Within RPBE//rev-vdW-DF2, CH3 adsorbed on Mo(110) with an Br precoverage of 6.2 nm⁻² (A = 1.12 nm²) (remark: the same calculation in rev-vdW-DF2 missed its lab check on clean surfaces) is found to have an adsorption energy (negative if bound) of -1.57 eV and a change in adsorption energy from the clean surface (positive if weaker) of 0.48 eV. Within r2SCAN+rVV10//rev-vdW-DF2, HCN on the (10-11) surface of ruthenium (remark: the same calculation in rev-vdW-DF2 missed its lab check) is found to have an adsorption energy (negative if bound) of -2.66 eV and a formation energy (against CH4(g), NH3(g) and H2(g)) of 0.92 eV. Within RPBE-D3//r2SCAN+rVV10, N,N'-dimethyl-2,4-pentanediimine (enamine) adsorbed on hydroxylated α-Al2O3(0001), with 15.3 bridging OH per nm² (undissociated, 0.73 molecules/nm²) (remark: not checked against measurements) is found to have an adsorption energy (negative if bound) of -1.06 eV. Within r2SCAN+rVV10, atomic F adsorbed on fluorinated bixbyite In2O3(111), with 10.1 F per nm² (coverage 0.56 per nm²) (remark: not checked against measurements; the gap nearly closes, so it's sensitive to the cell and method; one of several forms of this termination; a bond of the surface opens) is found to have an adsorption energy (negative if bound) of -1.88 eV and an adsorption energy (against half a free F2 molecule) of -1.02 eV. GaMe3 adsorbed on bare rutile TiO2(110) (undissociated, 0.87 molecules/nm²) was studied in RPBE-D3//r2SCAN+rVV10 (remark: not checked against measurements; depends on the slab's thickness; at best metastable, as a reacted form is lower in r2SCAN+rVV10), where its adsorption energy (negative if bound) equals -0.66 eV. EtOH adsorbed on bare rutile SnO2(110) (undissociated, 0.78 molecules/nm²) was studied in HSE06-D3//r2SCAN+rVV10 (remark: depends on the slab's thickness), where its adsorption energy (negative if bound) equals -1.96 eV. Ni(MeCp)2 adsorbed on bare Cu(111) (undissociated, 1.14 molecules/nm²) was studied in rev-vdW-DF2 (remark: the same calculation in r2SCAN+rVV10 missed its lab check), where its adsorption energy (negative if bound) equals -0.95 eV. Within rev-vdW-DF2, O(ads) on bare Re(0001), atomic adsorption (0.95 adsorbates per nm²) (remark: the same calculation in r2SCAN+rVV10 missed its lab check) is found to have an adsorption energy (negative if bound) of -6.86 eV and an adsorption energy (against half a free O2 molecule) of -3.77 eV. tricarbonyl(1,3-cyclohexadiene)ruthenium adsorbed on amorphous SiO2 with 4.1 Si-CH3 per nm² (coverage 0.69 per nm², intact) was studied in RPBE-D3//r2SCAN+rVV10 (remark: not checked against measurements; one small patch, and a learned potential made the glass), where its adsorption energy (negative if bound) equals -0.63 eV. adsorbed RuO4 on clean AlN(10-10) (undissociated, 1.08 molecules/nm²) was studied in r2SCAN+rVV10 (remark: not checked against measurements; partly dissociated, with a bond stretched by over 18%; the gap nearly closes, so it's sensitive to the cell and method), where its adsorption energy (negative if bound) equals -4.07 eV. SiMe3(OH) adsorbed on Si(100)-(2×1), with one Cl on each dimer atom (undissociated, 0.85 molecules/nm²) was studied in rev-vdW-DF2//r2SCAN+rVV10 (remark: not checked against measurements), where its adsorption energy (negative if bound) equals -0.28 eV. Within rev-vdW-DF2, adsorbed CH4 on silicon-terminated MoSi2(10-11) (hexagonal polymorph) (remark: this method missed its lab check) is found to have an adsorption energy (negative if bound) of -0.16 eV. MoCl5(ads) on a-HfO2, OH site density 6.7 /nm² (undissociated, 0.84 molecules/nm²) was studied in ωB97M-V//r2SCAN+rVV10 (remark: not checked against measurements; one small patch, and a learned potential made the glass; a bond of the surface opens), where its adsorption energy (negative if bound) equals -3.00 eV. HCl adsorbed on GaAs(100)-(2×2), ending in As-S pairs (undissociated, 0.78 molecules/nm²) was studied in r2SCAN+rVV10 (remark: not checked against measurements), where its adsorption energy (negative if bound) equals -0.37 eV. C2H4 adsorbed on a clean amorphous InGaZnO4 surface (undissociated, 0.86 molecules/nm²) was studied in ωB97M-V//r2SCAN+rVV10 (remark: not checked against measurements; one small patch, and a learned potential made the glass; a bond of the surface opens), where its adsorption energy (negative if bound) equals -1.30 eV. Within r2SCAN+rVV10, β-phase Si3N4(0001) with 6.0 OH and 6.0 NH per square nanometre and ZrCl4 adsorbed on it (undissociated, 0.67 molecules/nm²) (remark: not checked against measurements; the surface is metastable, as it has a lower form; a bond of the surface opens) is found to have an adsorption energy (negative if bound) of -1.41 eV. HCl adsorbed on Ge(110), with one H on each top Ge atom (coverage 0.74 per nm², intact) was studied in HSE06-D3//r2SCAN+rVV10 (remark: not checked against measurements), where its adsorption energy (negative if bound) equals -0.18 eV. Within rev-vdW-DF2//r2SCAN+rVV10, Mo(CO)6(ads) on bare monoclinic-phase ZrO2(-111) (undissociated, 0.75 molecules/nm²) (remark: not checked against measurements) is found to have an adsorption energy (negative if bound) of -0.99 eV. Within optB88-vdW//rev-vdW-DF2, Ir(MeCp)(chd) adsorbed on Ir(211) (chd: 1,3-cyclohexadiene) (remark: the same calculation in rev-vdW-DF2 missed its lab check; some starts fell apart, so it may be short-lived) is found to have an adsorption energy (negative if bound) of -4.77 eV and a formation energy (against Ir(s), CH4(g) and H2(g)) of 8.81 eV. N2O on the (110) surface of tungsten was studied in rev-vdW-DF2 (remark: this method missed its lab check; some starts fell apart, so it may be short-lived), where its adsorption energy (negative if bound) equals -0.71 eV and its formation energy (against NH3(g), H2O(g) and H2(g)) equals 3.67 eV. MeCHO adsorbed on bare Cu2O(111) (coverage 0.81 per nm², intact) was studied in HSE06-D3//r2SCAN+rVV10 (remark: distant slab atoms move, so it may depend on the cell's size; the surface is metastable, as it has a lower form), where its adsorption energy (negative if bound) equals -1.19 eV. SiMe3(NHSiMe3) adsorbed on hydroxylated wurtzite ZnO(10-10), with 3.0 terminal OH, 3.0 bridging OH and 3.0 H2O per nm² (undissociated, 0.75 molecules/nm²) was studied in ωB97M-V//r2SCAN+rVV10 (remark: not checked against measurements), where its adsorption energy (negative if bound) equals -0.92 eV. Within r2SCAN+rVV10, SO2 on clean C54-TiSi2(001) (undissociated, 0.64 molecules/nm²) (remark: not checked against measurements; the thin slab distorts; the surface is metastable, as it has a lower form; at best metastable, as a reacted form is lower in r2SCAN+rVV10) is found to have an adsorption energy (negative if bound) of -3.45 eV. Within ωB97M-V//r2SCAN+rVV10, NH3 on the clean bixbyite Y2O3(111) surface (undissociated, 0.52 molecules/nm²) is found to have an adsorption energy (negative if bound) of -1.00 eV. Within rev-vdW-DF2, adsorbed Al(C2H5)Cl2 on Al-terminated Al3Ti(110) (remark: this method missed its lab check) is found to have an adsorption energy (negative if bound) of -1.83 eV and a formation energy (against Al(s), CH4(g), HCl(g) and H2(g)) of -2.59 eV. Within RPA+rSE@PBEsol//r2SCAN+rVV10, HCl adsorbate on an unpassivated Si0.5Ge0.5(100) substrate, p(2×2) buckled-dimer reconstruction (undissociated, 0.82 molecules/nm²) (remark: not checked against measurements; one random arrangement of the alloy; at best metastable, as a reacted form is lower in r2SCAN+rVV10) is found to have an adsorption energy (negative if bound) of -0.37 eV. TiCl4 adsorbed on GaN(0001), with H on three in four of the top Ga atoms (undissociated, 0.95 molecules/nm²) was studied in ωB97M-V//r2SCAN+rVV10 (remark: not checked against measurements; the slab has an unscreened polarization field; a bond of the surface opens), where its adsorption energy (negative if bound) equals -1.89 eV. Within vdW-DF2, WCl5 adsorbed on bare CoSi2(111), ending in a Si-Co-Si trilayer (coverage 0.91 per nm², intact) (remark: not checked against measurements; at best metastable, as a reacted form is lower in r2SCAN+rVV10) is found to have an adsorption energy (negative if bound) of -1.02 eV. Within vdW-DF2, EtSH adsorbed on bare cubic TaN(100), distorted (undissociated, 0.65 molecules/nm²) (remark: the same calculation in r2SCAN+rVV10 missed its lab check; the thin slab distorts; the surface is metastable, as it has a lower form) is found to have an adsorption energy (negative if bound) of -0.87 eV. SiH3F adsorbed on Si-terminated IrSi(011) (axes b < a < c) was studied in RPBE//rev-vdW-DF2 (remark: the same calculation in rev-vdW-DF2 missed its lab check; some starts fell apart, so it may be short-lived), where its adsorption energy (negative if bound) equals 0.15 eV and its formation energy (against HF(g), SiH4(g) and H2(g)) equals -0.83 eV. Within ωB97M-V//r2SCAN+rVV10, HBr adsorbed on bare InP(110) (coverage 0.68 per nm², intact) (remark: the same calculation in r2SCAN+rVV10 missed its lab check; at best metastable, as a reacted form is lower in r2SCAN+rVV10) is found to have an adsorption energy (negative if bound) of -0.44 eV.